Task: estimate the r2SCAN+rVV10 result for the previously adsorbate-free (110) face of InP loaded with 8.2 HBr per square nanometer (lateral cell area of 1.47 nm²) (remark: a rebuilt layer, which a real surface needn't reach; from a provisional projection).
Answer: ICOHP(H-P), mean for added H bonded to 1 P -6.57 eV and ICOBI bond index of the H–P bonds, averaged over added H with P coordination number 1 0.95